Computed values

| compound | system | method | remark | result |
|---|---|---|---|---|
| an interstitial O2 molecule in amorphous In-Ga oxide (In:Ga = 1:1) | at a site beside a void where it rests at charge 0 as a triplet O2 molecule, with O bonded to no metal, and O bonded to no metal | r²SCAN | a learned potential made the glass; not checked against measurements, and a related check on crystals missed; one site in one model | effective correlation energy U 0.06 eV |
| Si3N4 on the polar faces of Al0.25Ga0.75N | Si atom (bonded to 4 N at 1.72 to 1.94 Å; 0.0 Å from the defect's centre; 0.6 Å into the amorphous Si3N4 from the interface at the N face (000-1) of Al0.25Ga0.75N) at a Si dangling bond (backed by three N) (charge +1; 0.6 Å into the amorphous Si3N4 from the interface at the N face (000-1) of Al0.25Ga0.75N) in a stack | PBEsol ΔSCF on HSE06 geometries | atoms' shifts narrowly missed their lab check; one small model of the interface; the frozen core made Si's shifts 12% too large in test molecules | Si 2p core-level shift relative to the same atom in the defect-free structure 0.95 eV; initial-state contribution to the Si 2p core-level shift relative to the same atom without the defect 1.10 eV; final-state contribution to the Si 2p core-level shift relative to the same atom without the defect -0.15 eV |
| polar orthorhombic (Pca21) Hf0.5Zr0.5O2 with Sc on 6.25% of the cation sites and compensating vacancies on 1.56% of the O sites | (001) film at -2% biaxial strain, one quasi-random Hf15Zr15Sc2O63 cell, single domain, axis 1 the long one and 3 along the polarization as counted from fluorite | r²SCAN+rVV10 | not checked against measurements | elastic modulus C11 443 GPa; elastic modulus C22 404 GPa; elastic modulus C33 425 GPa; elastic modulus C23 152 GPa; elastic modulus C13 141 GPa; elastic modulus C12 201 GPa |
| Ge(111), with one H on each top Ge atom | etch step (*Ge)3GeF + HCl(g) → (*Ge)2GeClF + *GeH (HCl breaking the Ge-Ge back bond), 1.25 nm² cell | transition-state theory on HSE06-D3(BJ)//r²SCAN+rVV10 with a ωB97M-V cluster correction | r2SCAN+rVV10 missed its lab check on barriers | log10 of the reaction rate per free site in s⁻¹ from the gas phase at 1 Torr and 25 °C -28.0; log10 of the reaction rate per free site in s⁻¹ from the gas phase at 1 Torr and 250 °C -14.7; log10 of the reaction rate per free site in s⁻¹ from the gas phase at 1 Torr and 600 °C -7.5; decadic logarithm of the barrier-crossing rate constant in s⁻¹ from the adsorbed state at 25 °C -23.2; decadic logarithm of the barrier-crossing rate constant in s⁻¹ from the adsorbed state at 250 °C -8.0; decadic logarithm of the barrier-crossing rate constant in s⁻¹ from the adsorbed state at 600 °C 0.1 |